First-principles data

Q: What does ωB97M-V//ωB97X-D3(BJ) give for the gas-phase dissociation CH2FCF3⁻ (much stretched) → CF3 + CH2F⁻ (parent molecule: 1,1,1,2-tetrafluoroethane) (remark: not checked against measurements; the ion is at best metastable)?
A: The dissociation energy at 0 K is 3.40 eV.

Task: estimate the ωB97M-V//ωB97X-D3(BJ) result for the gas-phase dissociation PH2(OEt)⁺ → PH2⁺ + OEt (remark: not checked against measurements; a structure keeps a stray imaginary mode).
Answer: dissociation energy at 0 K 4.29 eV

Task: estimate the ωB97M-V//ωB97X-D3(BJ) result for the gas-phase dissociation Ta(NtBu)Br⁺ → TaBr⁺ + NtBu (remark: not checked against measurements).
Answer: dissociation energy at 0 K 6.40 eV

Q: What does ωB97M-V//ωB97X-D3(BJ) give for the gas-phase dissociation SiH(OEt)3⁺ → Si(OEt)3 + H⁺ (remark: not checked against measurements)?
A: The dissociation energy at 0 K is 8.15 eV.

Task: estimate the ωB97M-V//ωB97X-D3(BJ) result for the gas-phase dissociation Zn(OMe)2⁻ → Zn(OMe) + OCH3⁻ (remark: not checked against measurements).
Answer: dissociation energy at 0 K 2.43 eV

Q: What does ωB97M-V//ωB97X-D3(BJ) give for the gas-phase dissociation ZnH(NHtBu)⁻ → Zn(NHtBu)⁻ + H (remark: not checked against measurements; the ion is at best metastable)?
A: The dissociation energy at 0 K is 1.90 eV.

Task: estimate the ωB97M-V//ωB97X-D3(BJ) result for the gas-phase dissociation GeMe2(OMe)2⁺ → GeMe2(OMe)⁺ + OCH3 (remark: not checked against measurements).
Answer: dissociation energy at 0 K 1.28 eV

Task: estimate the ωB97M-V//ωB97X-D3(BJ) result for the gas-phase dissociation MoCl5(SMe)⁺ (rearranged) → MoCl4(SMe)⁺ (rearranged) + Cl (remark: not checked against measurements).
Answer: dissociation energy at 0 K 1.79 eV

Q: What does ωB97M-V//ωB97X-D3(BJ) give for the SeCl + H⁺ dissociation channel of isolated SeHCl⁺ (remark: not checked against measurements)?
A: The dissociation energy at 0 K is 6.98 eV.

Task: estimate the ωB97M-V//ωB97X-D3(BJ) result for gas-phase fragmentation of the SOI₂⁻ anion to O⁻ and neutral SI₂ (remark: not checked against measurements).
Answer: dissociation energy at 0 K 5.13 eV

Task: estimate the ωB97M-V//ωB97X-D3(BJ) result for F loss from C₂F₃Br⁺ to give CF₂CBr⁺ in the gas phase (parent molecule: bromotrifluoroethylene) (remark: not checked against measurements; a ground state's spin is unsure).
Answer: dissociation energy at 0 K 4.80 eV

Q: What does ωB97M-V//ωB97X-D3(BJ) give for the gas-phase dissociation Mg(OH)(OMe)⁻ → Mg(OMe) + OH⁻ (remark: not checked against measurements)?
A: The dissociation energy at 0 K is 3.21 eV.

Task: estimate the ωB97M-V//ωB97X-D3(BJ) result for O loss from PtOCl⁺ to give PtCl⁺ in the gas phase (remark: not checked against measurements; unsure, as CCSD(T) disagrees).
Answer: dissociation energy at 0 K 2.64 eV

Task: estimate the ωB97M-V//ωB97X-D3(BJ) result for the gas-phase dissociation InBr3(py)⁺ → InBr3 + pyridine⁺ (py: pyridine) (remark: not checked against measurements).
Answer: dissociation energy at 0 K 1.42 eV

Q: What does ωB97M-V//ωB97X-D3(BJ) give for the gas-phase dissociation Si(OMe)2(OtBu)⁺ → Si(OMe)2⁺ + OtBu (remark: not checked against measurements)?
A: The dissociation energy at 0 K is 5.62 eV.

Task: estimate the ωB97M-V//ωB97X-D3(BJ) result for the GeFBr₂ + F⁺ dissociation channel of isolated GeF₂Br₂⁺ (remark: not checked against measurements).
Answer: dissociation energy at 0 K 11.32 eV

Task: estimate the ωB97M-V//ωB97X-D3(BJ) result for the gas-phase dissociation AlBr2I⁺ → AlBr2⁺ + I (remark: not checked against measurements).
Answer: dissociation energy at 0 K 1.05 eV

Task: estimate the ωB97M-V//ωB97X-D3(BJ) result for the gas-phase dissociation Hhfac⁻ → CF3C(O)CHC(CF2)OH + F⁻ (parent molecule: hexafluoroacetylacetone (enol)) (remark: not checked against measurements).
Answer: dissociation energy at 0 K 3.14 eV

Task: estimate the ωB97M-V//ωB97X-D3(BJ) result for the gas-phase dissociation BHMeCl⁻ → BHMe⁻ + Cl (remark: not checked against measurements; the ion is at best metastable).
Answer: dissociation energy at 0 K 5.06 eV

Task: estimate the ωB97M-V//ωB97X-D3(BJ) result for the gas-phase dissociation WHCl5⁺ (rearranged) → WCl5⁺ + H (remark: not checked against measurements).
Answer: dissociation energy at 0 K 2.73 eV

Q: What does ωB97M-V//ωB97X-D3(BJ) give for AsF⁺ → F⁺ + As (gas phase) (remark: not checked against measurements)?
A: The dissociation energy at 0 K is 12.43 eV.

Task: estimate the ωB97M-V//ωB97X-D3(BJ) result for bond cleavage in isolated SiH₃(NSi₂H₆)⁻ giving SiH₃ + NSi₂H₆⁻ (remark: not checked against measurements; the ion is at best metastable).
Answer: dissociation energy at 0 K 0.98 eV

Q: What does ωB97M-V//ωB97X-D3(BJ) give for the gas-phase dissociation HfMe4⁻ → HfMe3⁻ + CH3 (remark: not checked against measurements; the ion is at best metastable)?
A: The dissociation energy at 0 K is 2.85 eV.

Task: estimate the ωB97M-V//ωB97X-D3(BJ) result for the gas-phase dissociation MgCp(NCO)⁻ → MgCp + NCO⁻ (remark: not checked against measurements).
Answer: dissociation energy at 0 K 1.72 eV

Q: What does ωB97M-V//ωB97X-D3(BJ) give for the gas-phase dissociation IrCp(C2H4)2⁻ → Ir(C2H4)2 + Cp⁻ (remark: not checked against measurements; the ion is at best metastable)?
A: The dissociation energy at 0 K is 1.36 eV.

Q: What does ωB97M-V//ωB97X-D3(BJ) give for the gas-phase dissociation Ge(CH2SiMe3)Cl3⁺ → GeCl3⁺ + CH2SiMe3 (remark: not checked against measurements)?
A: The dissociation energy at 0 K is 2.36 eV.

Task: estimate the ωB97M-V//ωB97X-D3(BJ) result for the gas-phase dissociation GeH2(iPr)⁻ → GeH2⁻ + iPr (remark: not checked against measurements).
Answer: dissociation energy at 0 K 2.30 eV

Q: What does ωB97M-V//ωB97X-D3(BJ) give for gas-phase fragmentation of the TaCl₃I⁻ anion to I⁻ and neutral TaCl₃ (remark: not checked against measurements; a ground state's spin is unsure; spin-contaminated)?
A: The dissociation energy at 0 K is 1.95 eV.

Task: estimate the ωB97M-V//ωB97X-D3(BJ) result for bond cleavage in isolated InF(OH)⁻ giving InF + OH⁻ (remark: not checked against measurements).
Answer: dissociation energy at 0 K 2.58 eV

Q: What does ωB97M-V//ωB97X-D3(BJ) give for the gas-phase dissociation Ti(SiCl3)Cl3⁺ (rearranged) → TiCl3⁺ + SiCl3 (remark: not checked against measurements)?
A: The dissociation energy at 0 K is 3.43 eV.

Task: estimate the ωB97M-V//ωB97X-D3(BJ) result for gas-phase fragmentation of the GeOBr₂⁻ anion to O⁻ and neutral GeBr₂ (remark: not checked against measurements; unsure, as CCSD(T) disagrees).
Answer: dissociation energy at 0 K 4.45 eV

Task: estimate the ωB97M-V//ωB97X-D3(BJ) result for the gas-phase dissociation SiH3(dmae)⁺ (rearranged) → SiH2(dmae)⁺ + H (dmae: 2-dimethylaminoethoxo) (remark: not checked against measurements).
Answer: dissociation energy at 0 K 0.56 eV